transition state for diffusion of P into the Si-terminated C54-TiSi2(111) surface, axes a < b < c, 1.5 P atoms/nm², between its most stable site up to 2.15 Å deep and that 2.15 to 4.3 Å deep by rev-vdW-DF2 (remark: the clean surface is partly reconstructed; the saddle leads to a state with a displaced host atom) -> P–Si nearest-neighbour distance 2.22 Å